DFT results

r²SCAN gives a platinum interstitial in w-AlN (charge-neutral) an on-site spring constant k_min of platinum in the most compliant direction of 5.0 eV/Å², an intermediate principal on-site spring constant k_mid of platinum of 17.7 eV/Å² and a Pt self-force constant along the stiffest principal axis of 46.1 eV/Å². LC-ωPBE-D3(BJ)/SMD//B3LYP-D4 predicts that rupture of the silicon–carbon bond of the low-k organosilicate model compound Si(OH)3-CH3 by HF in an aqueous medium (4 further explicit waters, etchant at 1 mol/L, a second alternative to the lowest path found, dissociative path) (remark: this method missed its lab check; rough, as a constrained structure stands in for a saddle) has a maximum Gibbs energy rise from the reactants or any minimum to a later transition state at 25 °C of 183.9 kJ/mol. harmonic transition-state theory on RPBE//rev-vdW-DF2 predicts that the reaction Mo(CH2CHCH2)Cp(CO)2* → Mo(cyclo[CCHCHCHCH])(CH2CHCH2)(CO)2* + H* on Mo(321) precovered with 1.8 CH2CHCH2 per nm² (surface cell area 1.67 nm²) (remark: the layer rearranges into a higher form than its reference, and a lower one may exist; the search may have missed a lower arrangement of the layer; may be too fast, as any rise to the separated fragments isn't counted) has a log10 γ (reaction probability per gas-phase collision with the surface, no blocking by the layer, 300 °C) of -2.8. r²SCAN gives a Zn atom (with a share of the trapped electrons; neighbours O at 1.97, 2.01 and 2.49 Å; nearest metal Ga at 2.58 Å; 1.67 Å from the defect) at an O vacancy with one H 2.2 Å away (charge -1; as H on metal; the missing O was bonded to 2 Ga and 1 Zn; the metals nearest to the vacant site are Ga at 1.6 Å, Zn at 1.7 Å, Ga at 2.7 Å, Zn at 3.1 Å and Zn at 3.2 Å) in amorphous 1:1:2 indium-gallium-zinc oxide (remark: such values missed their lab check; a learned potential made the glass; metals trap two of the electrons, and in HSE06 such forms are almost never as stable as charge +1; includes a lasting rearrangement of the glass; the sign means little, as η is near 1) a nuclear quadrupole coupling constant C_Q of ⁶⁷Zn of 28.8 MHz and a ηQ of 0.91. r2SCAN+rVV10 predicts that one N2 molecule in InGaZnO4 with an amorphous structure (transition state with closest guest–host pair N···Zn at 2.24 Å, in one cell's bottleneck centred 0.66 Å from the nearest atom of the glass without the guest) (remark: a learned potential made the glass; bonds of the glass change; one of the path's saddles is unconfirmed, so the barrier may be too low; a lower path may be missing) has a highest harmonic normal-mode frequency of the gas species with the glass network fixed of 2390 cm-1, a guest harm. vib. freq. (2nd highest, glass fixed) of 300 cm-1, a 3rd highest harmonic vibrational wavenumber of the guest in the rigid glass of 230 cm-1, a 4th highest harmonic vibrational wavenumber of the guest in the rigid glass of 190 cm-1 and a 5th highest harmonic vibrational wavenumber of the guest in the rigid glass of 170 cm-1. harmonic transition-state theory on rev-vdW-DF2 gives SiCl3CH2CHCH2_ad → CH2CHCH2_ad + SiCl3_ad on NiSi(010) (Ni/Si-term., b < a < c) (remark: this method missed its lab check on barriers; DFT didn't follow the whole path) a decadic logarithm of the forward rate coefficient in s⁻¹ at 200 °C of 3.0, a decadic logarithm of the forward rate coefficient in s⁻¹ at 300 °C of 4.6, a decadic logarithm of the forward rate coefficient in s⁻¹ at 400 °C of 5.7, a log10 of the site-normalized backward rate constant in s⁻¹ at unit coverages, 300 °C of 2.2 and a log₁₀ of the surface reaction probability per collision from the gas phase at 300 °C of 0.0. r²SCAN predicts that As on Ga's site next to C on As's site in zinc-blende GaAs (F-43m) (charge +1, C3v symmetry, local vibrational mode: the 2nd highest of 2, mainly a stretch of As-C) has an ω_harm of 494 cm-1, a harmonic wavenumber for a supercell of 64 lattice sites with single-k-point sampling of 474 cm-1 and a harmonic vibrational wavenumber after ¹²C → ¹³C isotopic substitution of the defect's C of 475 cm-1. r2SCAN+rVV10 on rev-vdW-DF2 geometries predicts that an ordered monolayer of the alcohol C8H18O (R-OH → RO* + H*, R = octyl, H* on a surface anion) on pristine RuO2(110) (areal density 2.55 nm⁻², 1-molecule supercell) (remark: not checked against measurements; r2SCAN+rVV10's magnetism here may be an artefact; without spin, though the layer may be magnetic) has a ΔE_rxn per molecule (vs uncoated surface + gas, negative if favourable) of -2.64 eV. HSE06-D3(BJ)//r2SCAN+rVV10 with a ωB97M-V cluster correction predicts that the etch step (*Si)SiF3 + HCl(g) → *SiH + SiClF3(g) (HCl breaking the last Si-Si back bond; once the site has reacted with 2 HF) on Si(110) surface with each topmost Si atom bonded to one H atom (1.25 nm² surface cell) (remark: not checked against measurements; may include the relief of strain in an etched pit) has a ΔE (separated reactants → separated products) of -2.05 eV, a ΔE_rxn from isolated reactants to adsorbed products (before desorption) of -2.34 eV and an E_des of the gaseous product of 0.30 eV. HSE06 on r2SCAN+rVV10 geometries gives Hf0.5Zr0.5O2:La,Gd (P21/c monoclinic), La on 3.12% and Gd on 3.12% of cation sites, compensating vacancies on 1.56% of O sites (relaxed lattice parameters and positions (zero stress), one Hf15Zr15LaGdO63 SQS, no configurational averaging) (remark: not checked against measurements; 4f levels left out) a computed electronic band gap (counting any defect levels) of 5.0 eV. r²SCAN predicts that w-CuBr with a 180° domain wall on (21-30) (IDB* with kinks 2.5 u.c. apart, migration step = shift of the existing kinks, -3% biaxial strain ⊥ c) (remark: not checked against measurements; the functionals may have ended in unlike forms of the wall; a lower form on the path isn't counted) has a domain wall energy per unit area of -8.8 mJ/m². LC-ωPBE-D3(BJ)/SMD//B3LYP-D4 predicts that the aqueous cleavage of the Si-O bond of Si(OH)3-OSi(NH2)3 (a cluster model of silicon oxynitride) by HF with H3O⁺ (3 further explicit waters, etchant at 1 mol/L, its parts already together, associative path) (remark: this method missed its lab check) has a Gibbs free energy of the reactant complex relative to the separated reactants at 25 °C of -37.8 kJ/mol, a ΔG‡(TS1) vs. separated reactants (Si–F formation, 25 °C) of -3.4 kJ/mol, a Gibbs free energy of the intermediate (adduct) relative to the separated reactants at 25 °C of -36.8 kJ/mol, a free energy of the second transition state (Si–O bond breaking and hydrogen transfer) with respect to the isolated reactants at 25 °C of -8.8 kJ/mol and a ΔG of the product complex vs. separated reactants (25 °C) of -40.3 kJ/mol. optB88-vdW//rev-vdW-DF2 predicts that the elementary step SiF4* + * → SiF3* + F* on Mo5Si3(110) with Si termination (remark: not checked against measurements) has a reaction energy with each species adsorbed separately of -0.44 eV. GGA-PBEsol gives the band of the antisymmetric Si-C stretch of CH3 bonded to Si (mixed with the rock of CH3 bonded to Si; the lower in wavenumber of 2 such; one mode per cell) at the reacting site after the step N-H* + SiMe3(NMe2) → N-SiMe2(NMe2)* + CH4 on β-Si3N4(0001) with 6.0 NH2 and 6.0 NH per nm² (1.5 nm² cell) (remark: the product may have lower forms) a ⟨d⟩ of the stretching bonds of 1.877 Å. PBEsol ΔSCF on r2SCAN+rVV10 geometries predicts that an S atom (bonded to 3 O and C) of intact adsorbed MeSO3H on clean Co(0001) surface (areal coverage of 1.19 per square nanometer) (remark: not checked against measurements; at best metastable, as a reacted form is lower) has a core-level S 2p3/2 binding-energy shift (relative to S bonded to 3 O and C in gaseous MeSO3H, after adding the adsorbate-free surface's work function) of -1.34 eV. r2SCAN+rVV10 predicts that the band of the O-H stretch of hydrogen-bonded OH bonded to two Hf (the higher in wavenumber of 2 such; one mode per cell) at the reacting site after the step O-H* + O-Hf(OH)3* → (O)2Hf(OH)2* + H2O (earlier: HfCl4 binds at O-H and loses Cl as HCl, then H2O replaces the grafted group's Cl with OH, releasing HCl (three times)) on hydroxylated m-HfO2(-111) surface (OH coverage: 2.3 nm⁻² terminal, 2.3 nm⁻² bridging) (cell area 1.3 nm²) (remark: the product may have lower forms) has a ⟨d⟩ of the stretching bonds of 0.970 Å, a Cartesian force constant of the bonded pair projected onto the bond axis of 45.1 eV/Å² and a H-bond contact distance between H and O of 1.94 Å. r²SCAN gives interstitial C at the Si core of the Lomer edge dislocation in SiC (F-43m) (Burgers vector 1/2⟨110⟩, line along ⟨110⟩, glide plane (001), core structure: 5/7 ring, one defect per 12.3 Å of line) (remark: not checked against measurements; the crystal between the cell's cores is strongly sheared) a (+2/+1) transition level above the bulk valence band maximum for the defect at the dislocation core of 0.40 eV, a (+1/0) transition level above the bulk valence band maximum for the defect at the dislocation core of 0.91 eV, a charge transition level ε(+2/+1) in the bulk, relative to the VBM of 0.69 eV and a charge transition level ε(+1/0) in the bulk, relative to the VBM of 1.31 eV. r²SCAN gives an O atom (bonded to 3 In and 1 Ga; 2.70 Å from the defect) at an O vacancy with one H 2.3 Å away (charge -1; as H on metal; the missing O was bonded to 4 In; the metals nearest to the vacant site are Ga at 1.6 Å, In at 2.2 Å, In at 2.3 Å, In at 2.6 Å and In at 3.7 Å) in amorphous In-Ga oxide (In:Ga = 3:1) (remark: not checked against measurements; a learned potential made the glass; it may ionize in a larger cell; metals trap two of the electrons, and in HSE06 such forms are almost never as stable as charge +1; without the cell's charged background, about 0.2 eV higher per unit of positive charge; with the core hole its sign may differ) an O 1s binding energy shift without final-state effects, relative to the O average in the defect-free film of 0.12 eV and an O 1s binding energy shift in the initial-state approximation, relative to the same atom without the defect of 0.00 eV. r2SCAN with semicore states gives an O atom (bonded to 1 In and 3 Zn at 1.92 to 2.13 Å) in amorphous 1:3:6 indium-gallium-zinc oxide (melt-quench model no. 5, without defects) (remark: such values missed their lab check; a learned potential made the glass) a NQCC C_Q for ¹⁷O of -1.84 MHz. B3LYP-D4/C-PCM predicts that transition state no. 3 in the aqueous OH⁻ reaction that cleaves the homonuclear Si-Si bond of Si(SiH3)(OH)2-SiH3, a silicon cluster model (6 further explicit waters, etchant at 1 mol/L, associative path; at this point: H transfer) has a distance between the central Si and the leaving Si of 4.112 Å and a modulus of the imaginary frequency ωi of 1017 cm-1. r2SCAN + T-matrix and Boltzmann transport predicts that ruthenium at a substitutional site in cubic diamond (C) (q = +1, S = 1/2, n_def = 1 × 10²⁰ cm⁻³, no scattering by free electrons or holes) (remark: this method missed its lab check on dopants that give free carriers; leaves out scattering by the defect's spin or reorientation; rough, as its electronic state depends on the k-points; sensitive to a small gap between the defect's levels) has a ⟨τph-def⁻¹⟩ at 4 THz (IFC perturbation only) of 0.63 ns⁻¹, a ⟨τph-def⁻¹⟩ at 6 THz (IFC perturbation only) of 3.7 ns⁻¹, a ⟨τph-def⁻¹⟩ at 8 THz (IFC perturbation only) of 16 ns⁻¹, a ⟨τph-def⁻¹⟩ at 12 THz (IFC perturbation only) of 220 ns⁻¹, a ⟨τph-def⁻¹⟩ at 16 THz (IFC perturbation only) of 170 ns⁻¹ and a ⟨τph-def⁻¹⟩ at 24 THz (IFC perturbation only) of 110 ns⁻¹. r²SCAN predicts that polar Pca2₁ ZrO2 with cation-site fractions of 6.25% Al and 6.25% Ta (εxx = εyy = +2% referred to the polar phase's (001) plane, this phase's own lowest-energy orientation, one SQS realization, Zr28Al2Ta2O64) (remark: not checked against measurements) has a computed electronic band gap (counting any defect levels) of 4.3 eV. PBEsol on r2SCAN geometries predicts that a single Mg impurity atom in H-free SiOC glass with 9% C (electron chemical potential at midgap) (remark: not checked against measurements; the glass is a bond-switching model; no lower charge was tried) has a thermodynamically stable charge state of 0.00 e. PBEsol (partly with r2SCAN force constants) + T-matrix and Boltzmann transport gives an iron interstitial in m-ZrO2 (charge state +3, 3 unpaired electrons, free-carrier scattering neglected, defect concentration 1 × 10²⁰ cm⁻³, directionally averaged) (remark: the same calculation in r2SCAN missed its lab check on dopants that give free carriers; the defect's scattering is probably a little low; leaves out scattering by the defect's spin or reorientation; the host's anharmonic force constants fit less well than usual) a reduction in lattice thermal conductivity at 300 K of 19 % and a 300 K thermal resistivity rise due to defects of 22 m K/kW. LAK on r2SCAN geometries gives an O atom (bonded to 3 Ga at 1.86 to 1.89 Å) in amorphous gallium-zinc oxide (2:1 Ga:Zn) (melt-quench model no. 5, without defects) (remark: such values missed their lab check; a learned potential made the glass) a NQCC C_Q for ¹⁷O of 5.14 MHz. harmonic transition-state theory on r2SCAN+rVV10//rev-vdW-DF2 gives the reaction H2* → 2 H* on Co/Si-terminated CoSi(100) precovered with 17.9 H per nm² (1.17 nm² cell) (remark: the same calculation in rev-vdW-DF2 missed its lab check on clean surfaces' barriers; getting through the layer probably has a higher barrier; the slab's lower magnetic state isn't used) a decadic logarithm of the forward rate coefficient in s⁻¹ at 200 °C of 10.9, a decadic logarithm of the forward rate coefficient in s⁻¹ at 300 °C of 10.7, a decadic logarithm of the forward rate coefficient in s⁻¹ at 400 °C of 10.6, a log10 of the site-normalized backward rate constant in s⁻¹ at unit coverages, 300 °C of 12.9 and a log10 γ (reaction probability per gas-phase collision with the surface, no blocking by the layer, 300 °C) of -1.1. rev-vdW-DF2//r2SCAN+rVV10 gives Si2Cl6 on fluorinated r-TiO2(110) with terminal and bridging F densities of 5.2 and 5.2 nm⁻² (coverage 0.87 per nm², reacted: split into 2 × SiFCl3 (with F from the surface, unbound), 1 Si-Si bond opened) (remark: not checked against measurements; electrons probably enter the slab's conduction band, so it's sensitive to the cell and method; depends on the slab's thickness; the surface is metastable, as it has a lower form; other products may be lower) a reactive adsorption energy relative to the gas-phase molecule (negative = exothermic) of -2.52 eV. GGA-PBEsol gives randomly distributed Si vacancies in YSi (Cmcm) (12% Si-site defects, equivalent to 6.2 in every 100 lattice sites, spins initialized ferromagnetically) (remark: relaxed without spin) a rough proportion of the projected density of states (PDOS) at the Fermi energy due to yttrium of 91 % and a rough proportion of the projected density of states (PDOS) at the Fermi energy due to silicon of 9 %. PBE0-D3(BJ)/SMD//B3LYP-D4 with no outer waters gives the aqueous conversion of [Pb(SO4)2(H2O)3]²⁻ (roughly square pyramidal, singlet, ligand bound by 2 sulfuryl O) to [Pb(SO4)2]²⁻ (pyramidal, with the ion at the apex, singlet, ligand bound by 4 sulfuryl O) (balanced by liquid water; ligand, in any protonation state: sulfate) (remark: not checked against measurements) a standard free energy change ΔG° at 25 °C of -5.3 kJ/mol. B3LYP-D4/C-PCM with no outer waters gives the neutral complex [Zr(C6H6NO6)(OH)(H2O)3] in water (dodecahedral, singlet, ligand bound by 1 amine N and 3 carboxyl O; ligand, in any protonation state: nitrilotriacetate) a largest harmonic wavenumber of 3846 cm-1. TASK predicts that W_Si close to the SiO2–Si3N4 interface (d = 1.2 Å from interface 2 into a-SiO2, first shell 1 N / 3 O) (remark: one site in one model; includes a wider rearrangement of the stack; not converged with the cell's size; the same calculation in HSE06 missed its lab check) has a Fermi level above the amorphous Si3N4 VBM at which charge states 0 and -2 have equal formation energy of 3.22 eV. LC-ωPBE-D3(BJ)/SMD//B3LYP-D4 gives the Si(SiH3)2F-SiH3 silicon model cluster with its Si-Si bond oxidized by H2O2 + F⁻ in aqueous solution (3 additional explicit water molecules, 1 M preassociated etchant, stepwise oxidation) (remark: this method missed its lab check; the change with temperature is unreliable) a log₁₀(k_TST/s⁻¹) per bond (80 °C, [preassociated etchant] = 1 M) of 1.7.